Task: estimate the PBEsol result for the neutral Va_Pt defect (5-fold site) in Ba2Pt3AuGa4 in P-4m2 (periodic cell with 30 atoms).
Answer: near-Fermi-level density of states (DOS, window half-width ≈ 0.4 eV) 0.536 states/eV per atom

Task: estimate the LDA result for a neutral Ti-on-Sb antisite in Ti4N2PSb in P-6m2 (32-atom cell, from the pure elements) (remark: doubtful: it includes the strain energy of another functional's geometry).
Answer: formation enthalpy 0.91 eV

Q: What does r2SCAN give for the Pd_Bi defect in Ba2BiTaO6 in R-3 (1 in every 4 substituted)?
A: The unit-cell edge length a is 6.015 Å, the c-axis lattice parameter is 14.63 Å, the average distance from the impurity site to the 6 nearest atoms is 2.252 Å and the relative change in volume per atom is -3.133 %.

Q: What does r2SCAN give for the neutral N_i defect in SrMg3Ag2 in P6/mmm (periodic cell with 36 atoms)?
A: The maximum host-atom displacement is 0.512 Å.

Q: What does PBEsol give for ordered IrIn0.2Ga0.8 in P4/mmm (remark: without LO-TO splitting)?
A: The highest Γ-point phonon frequency is 260 cm^-1.

Task: estimate the SevenNet-l3i5 (machine-learned potential) result for Zr2VCo3 in P63/mmc.
Answer: ΔHf -0.35 eV per atom

Task: estimate the MACE-MPA-0 (machine-learned potential) result for NbNi8 in I4/mmm.
Answer: lowest optical phonon frequency at Γ (imaginary shown as negative) 141.1 cm^-1

Task: estimate the PBEsol result for the (110) face of full-Heusler HfNi2Sn in Fm-3m (thickness t = 8.8 Å).
Answer: work function 4.23 eV

Q: What does SevenNet-0 (machine-learned potential) give for the neutral Va_La defect (next to 8 La and 4 Mg) in MgLa2Y in P4mm (relative to the pure elements, supercell of 32 atoms)?
A: The formation enthalpy is 0.75 eV.

Task: estimate the MS-PBEl result for CaCu2Al in R3m.
Answer: near-Fermi-level density of states (DOS, window half-width ≈ 0.2 eV) 0.463 states/eV per atom and average Fermi velocity 6.382 10⁵ m/s

Task: estimate the HSE12s result for Y3PtPd2In3 in P-62m.
Answer: near-Fermi-level density of states (DOS, window half-width ≈ 0.2 eV) 0.640 states/eV per atom

Q: What does HSE06 give for InGa2Y3N6 in Amm2?
A: The calculated E_gap is 0.18 eV.

Q: What does r²SCANh give for the Ga_Ge defect in Na2GeS3 in P21/c (25% Ga doping)?
A: The calculated widest band gap in the vicinity of the Fermi level is 3.030 eV, the calculated HOMO-LUMO gap is 0.417 eV, the net spin magnetization integrated over the cell is 1 Bohr magnetons and the largest local spin magnetic moment μ_spin is 0.389 Bohr magnetons.

Task: estimate the HSE06 result for a sheet of MnC2O6 in R-3 (2 layers).
Answer: ionization energy 8.99 eV

Q: What does LAK give for the Sn_Ge defect (site 1 of 3) in ordered Si0.5Ge0.5 in P-6m2 (1 in every 24 substituted) (remark: doubtful: it includes the strain energy of another functional's geometry)?
A: The energy of substitution is 0.58 eV.

Q: What does AM05 give for Ba2Pt3CuGe4 in C222?
A: The near-Fermi-level density of states (DOS, window half-width ≈ 0.4 eV) is 0.516 states/eV per atom.

Q: What does BEEF-vdW give for the (101) surface of PtAu4 in I4/m (3.4 Å film)?
A: The work function is 5.44 eV.

Task: estimate the HSE06 result for the (100) face of FeRh2Ge in I4/mmm (thickness t = 7.9 Å).
Answer: net magnetization 1.10 μB per atom

Task: estimate the PBEsol result for Co2PdNi2 in R-3m.
Answer: lowest optical phonon frequency at Γ (imaginary shown as negative) 75.47 cm^-1

Q: What does r²SCAN+D3(BJ) give for the (001) face of Na4UO5 in I4/m (thickness t = 6.9 Å)?
A: The EA is 1.94 eV.

Task: estimate the HSE06 result for the (101) face of CuAl2Se4 in I-42m (thickness t = 14.3 Å) (remark: doubtful: it includes the strain energy of another functional's geometry).
Answer: specific surface energy 0.59 J m-2

Task: estimate the PBEsol+DMFT result for Fe3Co2Pt7Ni2 in P4/mmm.
Answer: largest local d moment surviving at long times in the paramagnet 2.559 Bohr magnetons and highest instantaneous on-site magnetic moment of the d electrons 2.809 Bohr magnetons

Task: estimate the r²SCAN+rVV10+SOC result for the (100) face of CuGa2AsTe2 in I-4m2 (thickness t = 10.4 Å) (remark: doubtful: it includes the strain energy of another functional's geometry).
Answer: specific surface energy 0.65 J m-2

Task: estimate the PBEsol result for the Ga_Hg defect (site 2 of 2) in ordered Hg0.6Zn0.4Te in C2 (1 in every 9 substituted).
Answer: energy of substitution 0.38 eV

Task: estimate the LDA result for TiNb3S8 in P-3m1.
Answer: ΔHf -1.40 eV per atom

Task: estimate the LDA result for the (001) face of YNi4Sn6 in I-42m (thickness t = 13.9 Å).
Answer: near-Fermi-level density of states (DOS, window half-width ≈ 0.2 eV) 0.552 states/eV per atom

Q: What does PBEsol give for CrAsSe in P213?
A: The largest local spin magnetic moment μ_spin is 2.856 Bohr magnetons.

Task: estimate the SOGGA result for W3Co2Al3 in P-62m.
Answer: near-Fermi-level density of states (DOS, window half-width ≈ 0.4 eV) 0.746 states/eV per atom

Task: estimate the GAM result for the (11-20) face of Sr2CN2F2 in P-3m1 (thickness t = 4.0 Å) (remark: doubtful: it includes the strain energy of another functional's geometry).
Answer: specific surface energy 0.50 J m-2

Task: estimate the r²SCAN+D3(BJ)-ATM result for the (11-20) face of AgAl7 in R-3m (thickness t = 7.2 Å).
Answer: specific surface energy 1.21 J m-2

Q: What does r²SCAN+rVV10 give for the neutral Va_F defect (site 5 of 6) in BaBi2F12 in P-1 (relative to the pure elements, supercell of 30 atoms) (remark: doubtful: a label or description may not fit the structure that was computed)?
A: The formation enthalpy is 2.47 eV.

Task: estimate the LDA result for As substituting for S (site 4 of 5) in ZrMo3S5Te3 in P3m1 (1 in 20) (remark: doubtful: it includes the strain energy of another functional's geometry).
Answer: energy of substitution 2.23 eV